Calculated properties

wurtzite GaN in which Zn replaces 18.8% of the cations and 6.25% of the N sites are left vacant for charge compensation (cell relaxed to zero stress, single Ga39Zn9N45 SQS, all units switched together via the layered hexagonal phase) was studied in r2SCAN+rVV10, where its volume per cation site (at the transition state) equals 22.37 Å³, its c/a ratio (at the transition state) equals 1.374 and its calculated band gap (at the transition state) equals 0.68 eV.